Simulation summary

When As₂In₆PSb₃ (Cm, no. 8) (+1% equibiaxial strain in (100)) is calculated with r²SCAN+rVV10, the density of states within about 0.4 eV of the Fermi energy is 0.406 states/eV per atom.
When C₆Si₅Ta (P3m1, no. 156) (-1.6% equibiaxial strain in (112̄0)) is calculated with r2SCAN meta-GGA, the density of states within about 0.4 eV of the Fermi energy is 0.152 states/eV per atom, the strain energy per atom is 9.706 meV atom⁻¹ and the mean in-plane normal stress in the tension-positive convention is -8.906 GPa.
We ran r2SCAN meta-GGA on SnPb5Ge6 (P-4m2) (remark: doubtful) and found that its density of states within about 0.4 eV of the Fermi energy is 0.143 states/eV per atom.
When niobium(IV) oxide (C2/m, no. 12) is calculated with r2SCAN meta-GGA, the density of states within about 0.4 eV of the Fermi energy is 0.267 states/eV per atom.
When AsNb₃P₂ (Cm, no. 8) (+3% equibiaxial strain in (001)) is calculated with DFT (PBE), the density of states within about 0.4 eV of the Fermi energy is 0.297 states/eV per atom.
When SbB5N6 (R32) is calculated with DFT-LDA (remark: doubtful), the density of states within about 0.4 eV of the Fermi energy is 0.356 states/eV per atom.
We ran DFT (PBEsol) on NbSi₈Ta₂Zr (Amm2, no. 38) and found that its density of states within about 0.4 eV of the Fermi energy is 0.413 states/eV per atom.
When Ag₉AuIn₂ (Cmmm, no. 65) (+1.6% uniaxial deformation along [100]) is calculated with r²SCAN+rVV10, the density of states within about 0.4 eV of the Fermi energy is 0.283 states/eV per atom.